Simulation summary

* La<sub>8</sub>CuAl<sub>2</sub> intermetallic (space group C2/m): r²SCAN resistivity × MFP, worst axis 34.1 ×10⁻¹⁶ Ω m²
* Y5In3Al (space group P63/mcm): r²SCAN resistivity × MFP, worst axis 55.7 ×10⁻¹⁶ Ω m², current spin polarisation P 4 %
* Sr2GaGe6 (space group C2/m): r²SCAN resistivity × MFP, worst axis 124 ×10⁻¹⁶ Ω m²
* Pd2Pt4Cu (space group C2/m): r²SCAN resistivity × MFP, worst axis 12.9 ×10⁻¹⁶ Ω m²